Calculated properties

| Crystal | System | Theory | Remark | Zinc-67 quadrupolar coupling C_Q [MHz] | Electric field gradient asymmetry parameter |
|---|---|---|---|---|---|
| amorphous ternary oxide containing gallium and zinc in a mole ratio of 1 to 1 | Zn atom (neighbours O at 1.86, 1.88 and 1.89 Å; nearest metal Zn at 2.98 Å; 2.13 Å from the defect) at an O vacancy (charge +2; the missing O was bonded to 4 Zn; nearest metals Zn at 1.8 Å, Zn at 2.1 Å, Zn at 2.4 Å, Zn at 2.5 Å and Ga at 3.0 Å) | HSE06 on r2SCAN geometries | such values missed their lab check; a learned potential made the glass | 56.0 | 0.37 |